* Sr2HoRuO6 in P21/c, No. 14, at 600 K: r²SCAN median free path (heat carriers) 11 nm, median speed (heat carriers) 2.8 km/s, median lifetime (heat carriers) 3.7 ps
* SrPtWO6 in P312, No. 149: r²SCAN static dielectric constant 14